When a substitutional Ag impurity at the Hf site in cubic hafnium nitride (HfN) (Fm-3m, no. 225) is calculated with PBEsol on r2SCAN geometries (remark: not checked against measurements), the dissolution energy of Ag with elemental bulk Ag and Hf as reference states is 4.83 eV.
We ran rev-vdW-DF2 on the elementary step CH3C(CH)CH3* + * → CH3C(CH)CH2* + H* on Cu(111) (remark: not checked against measurements) and found that its reaction energy with each species adsorbed separately is 0.36 eV.
When NH2 adsorbed on TiN(111), with a full layer of NH in the places of the next N (coverage 1.08 per nm², reacted: NH3 (with H from the surface, unbound)) is calculated with RPBE (remark: not checked against measurements; an idealized termination; other products may be lower), the adsorption energy of the reacted state relative to the gas-phase molecule (negative if exothermic) is -2.15 eV.
When the reaction O-H* + Ru(C6H6)(chd) → O-Ru(chd)(C6H6·H)* (Ru(C6H6)(chd) = (benzene)(1,3-cyclohexadiene)ruthenium) on amorphous WO3 with 4.1 OH per nm² (a model of tungsten's native oxide) (1.46 nm² cell) is calculated with rev-vdW-DF2//r2SCAN+rVV10 (remark: not checked against measurements; one patch of a glass that a learned potential made), the adsorbed-product state energy with respect to the isolated reactants is -0.74 eV.
When substitutional Mn on Sc sites at the Al3Sc(111)/O-terminated α-quartz SiO2(0001) coincidence interface (0.87 nm² of interface per solute atom, surface cell ratio 3:4, relative rotation 30°, residual SiO2 strain 1.7% / 1.7%) is calculated with r²SCAN (remark: not checked against measurements; an idealized interface, with no sites tried inside the SiO2; the partner has distorted; a lower structure may exist; the conductor would break within itself first; the fracture surfaces are metastable; the bare oxygen-rich face may have a lower form), the ΔEFS of a substitutional solute, bulk Al3Sc site to Al3Sc fracture surface (negative if bound) is -0.96 eV.
When NiCp adsorbed on Al/Ni-terminated NiAl(110) precovered with 2.4 Ni(Cp) per nm² (1.64 nm² cell) is calculated with rev-vdW-DF2 (remark: this method missed its lab check on clean surfaces; the clean surface's cell may differ in width), the weakening of adsorption relative to the clean surface (positive if weaker) is 0.71 eV.
When the removal of one surface atom as ZnF2(g) on fluorinated wurtzite ZnO(0001), with 5.6 bridging F per nm², after replacing 5.5 O per nm² by 2 F each (1.08 nm² cell) is calculated with RPBE//r2SCAN+rVV10 (remark: not checked against measurements; an upper bound; the polar slab has an unscreened field), the E_rem, lowest value among the sites found, any ligands sourced from the surface is 2.07 eV.
When tetragonal ZrO2:Ce (P42/nmc, Ce at 3.12% of cations) (σ = 0, single SQS configuration, Zr31CeO64) is calculated with LDA (remark: the same calculation in r2SCAN+rVV10 missed its lab check), the mean static dielectric constant at fixed strain is 39.7, the ε_min^S (static, smallest principal value) is 20.9, the second-largest principal static permittivity at constant strain is 48.8 and the highest principal static relative permittivity at constant strain is 49.4.
We ran a mean-field microkinetic model on optB88-vdW//rev-vdW-DF2 (worse than guessing on published processes) on thermal ALD of MoSi2 on Si-terminated tetragonal MoSi2(112) using MoI4, SiH4 and H2 in sequence (doses: 10 Pa for 2 s then 100 Pa for 10 s then 100 Pa for 10 s, with 5 s purges) (remark: this model missed its lab check; growth from the precursor alone may be false; saturation is unsure, as dense layers rebuild the surface; self-limited growth, off the film's composition; the amount may depend on the film's assumed reach) and found that its net Mo gain per ALD cycle at a substrate temperature of 300 °C is 6.2 atoms/nm² and its net Si gain per ALD cycle at a substrate temperature of 300 °C is 5.5 atoms/nm².
We ran HSE06 on a substitutional Ru impurity at the Sn site in rutile tin dioxide (lowest-energy configuration for each charge state) (remark: the supercell may bias an open shell's anisotropy; not checked against measurements) and found that its rate of change of formation energy with (001) in-plane biaxial tensile strain at charge 0 is 88 meV/% and its formation energy change per unit tensile strain under [100] uniaxial stress, defect charge 0 is 18 meV/%.
When an O atom (bonded to 2 In and 2 Ga; 2.71 Å from the defect) at interstitial H (charge -1; as H on metal; nearest metals In at 1.8 Å, Ga at 2.1 Å, Ga at 2.6 Å, Ga at 2.8 Å and Ga at 2.8 Å) in amorphous InGaZnO4 (cooled at 3 K/ps) is calculated with LAK on r2SCAN geometries (remark: such values missed their lab check; a learned potential made the glass; usually not the lowest form at this charge; includes a lasting rearrangement of the glass), the C_Q (e²qQ/h) of ¹⁷O is -4.12 MHz.
When a substitutional W impurity at the Si site in 4H-silicon carbide (lowest-energy configuration for each charge state) is calculated with r²SCAN (remark: not checked against measurements), the minimum principal component of the elastic dipole tensor, charge state +1, Fermi level at the valence band maximum (positive for expansion) is 3.0 eV, the second-largest principal value of the elastic dipole tensor Pij at q = +1 with the Fermi level at the valence band edge (positive sign for expansion) is 11.1 eV and the most positive principal value of the elastic dipole tensor for charge state +1, Fermi level pinned at the VBM (positive for an expansive defect) is 14.0 eV.
When CHNH(a) → CNH(a) + H(a) on IrAl(110)-Al/Ir is calculated with RPBE//rev-vdW-DF2, the Ea from the adsorbed reactant is 1.08 eV.
When the O + O system (two neutral atoms in free space) (lowest-energy state found, with respect to the isolated atoms) is calculated with scalar-relativistic r2SCAN (remark: not checked against measurements), the interaction energy at a separation of 0.07 Å is 8408.8 eV, the interaction energy at a separation of 0.1 Å is 5020.0 eV, the interaction energy at a separation of 0.125 Å is 3522.6 eV, the interaction energy at a separation of 0.15 Å is 2581.2 eV, the interaction energy at a separation of 0.2 Å is 1524.3 eV and the interaction energy at a separation of 0.25 Å is 993.9 eV.
When a substitutional Zr dopant in cubic molybdenum (Mo) (Im-3m, no. 229) is calculated with LAK + defect scattering theory, the Δρ0/c in the dilute limit is 1.42 μΩ cm per at.%.
We ran RPBE on niobium at the coincidence-lattice interface between Mo(110) and bcc Ta(110) (1 solute per 0.63 nm², 9:8 surface unit cell match, twist angle 19.5°, Ta strain 1.1% and 1.1%) (remark: the same calculation in r2SCAN missed its lab check; an idealized interface, with no sites tried inside the Ta; an atom of the conductor has entered the other material) and found that its ΔW_sep per solute atom (Rice-Wang), solute on the Ta fracture surface, negative for embrittlement is 1.38 eV.
We ran DD-PBE0 on HSE06 geometries on interstitial O next to interstitial O in α-Al2O3 (R-3c) (charge +2, spin 1, about C1 symmetry, nucleus: O with 4 Al at 1.87 to 1.99 Å, 2.41 Å from the atom with the most spin) and found that its a_iso(¹⁷O) is -7.08 MHz, its ¹⁷O dipolar hyperfine coupling T (A∥ = a_iso + 2T) is -5.75 MHz, its ¹⁷O nuclear quadrupole coupling e²Qq/h is 1.90 MHz and its Voronoi spin population of the atom is 0.061 electrons.
When interstitial H at the coincidence interface of Si-terminated CoSi2(111) with two sheets of graphene (most stable site, one solute atom per 1.10 nm², matched at 3:7 surface cells, rotated by 10.9°, graphene strained by 0.1% and 0.1%) is calculated with r2SCAN+rVV10 (remark: an idealized interface, with no sites tried inside the graphene), the nearest Co neighbour distance from the H solute is 1.58 Å, the nearest Si neighbour distance from the H solute is 1.73 Å, the Bader partial charge of the H impurity atom is -0.45 e, the Hirshfeld magnetic moment on the H solute atom is 0.00 Bohr magnetons and the Voronoi cell volume of the H solute is 14.7 Å^3.
When a single gas-phase pair of neutral Ca and Zn atoms (lowest-energy state found, classical scattering from the repulsive branch, as a function of c.m. collision energy) is calculated with scalar-relativistic MP2 (remark: not checked against measurements; less sure, as one determinant describes the pair poorly), the momentum transfer cross-section σmt at a collision energy of 100 eV is 3.48 Å², the momentum transfer cross-section σmt at a collision energy of 300 eV is 2.01 Å², the momentum transfer cross-section σmt at a collision energy of 1000 eV is 1.04 Å² and the momentum transfer cross-section σmt at a collision energy of 3000 eV is 0.520 Å².
We ran transition-state theory on optB88-vdW//r2SCAN+rVV10 on TiCl4 adsorbed on a full inhibitor layer of aniline (bound by aniline → C6H6N* + ½ H2; 1.9 per nm²) on Ru (0001), bare (1.57 nm² supercell) (remark: not checked against measurements; with estimated vibrations) and found that its activation energy of non-dissociative desorption at 250 °C (Arrhenius) is 2.20 eV, its log10 of the rate coefficient for molecular desorption in s⁻¹ at 150 °C is -8.7, its log10 of the rate coefficient for molecular desorption in s⁻¹ at 250 °C is -3.7 and its log10 of the rate coefficient for molecular desorption in s⁻¹ at 350 °C is -0.3.
When AlClF2 adsorbed on the (110) facet of Al3Ti with Al as the terminating layer is calculated with detailed balance with unit sticking on RPBE//rev-vdW-DF2 (remark: the same calculation in rev-vdW-DF2 missed its lab check on binding energies), the desorption rate constant at 200 °C, log10(k/s⁻¹) is 1.7, the desorption rate constant at 300 °C, log10(k/s⁻¹) is 4.3 and the desorption rate constant at 400 °C, log10(k/s⁻¹) is 6.1.
We ran PBEsol on anatase TiO2:Hf (1 Hf_Ti per 8 f.u.) ((001)-oriented film under -2% biaxial strain, space group P-42m) (remark: not checked against measurements; its symmetry isn't settled) and found that its strain energy referenced to the fully relaxed, stress-free cell is 24.2 meV per formula unit and its average in-plane normal stress (positive in tension) is -5.5 GPa.
When a single gas-phase pair of neutral H and Ni atoms (lowest state found, impact parameter b = 0, vs. Ecm) is calculated with scalar-relativistic r2SCAN (remark: not checked against measurements), the closest-approach distance at 1 eV is 0.974 Å, the closest-approach distance at 3 eV is 0.907 Å, the closest-approach distance at 10 eV is 0.770 Å, the closest-approach distance at 30 eV is 0.601 Å, the closest-approach distance at 100 eV is 0.4196 Å and the closest-approach distance at 300 eV is 0.2814 Å.
We ran r2SCAN+rVV10 on a Ga atom (in C2H8GaHfO3; bonded to 2 O and 2 C) of the adsorbed product of the step Hf-O-H* + GaMe3 → Hf-O-GaMe2* + CH4 (earlier: HfCl4 binds at O-H and loses Cl as HCl, then H2O replaces the grafted group's Cl with OH, releasing HCl (three times)) on α-cristobalite SiO2(101) surface with 4.9 single silanol groups per nm² (adsorbed at a surface density of 0.61 × 10¹⁴ per cm²) (remark: the product may have lower forms) and found that its shortest Ga–O bond length is 1.91 Å, its longest Ga-O bond distance is 2.12 Å, its bond length d(Ga-C) is 1.95 Å and its height h above the top non-H atom of the adsorbate-free slab is 2.8 Å.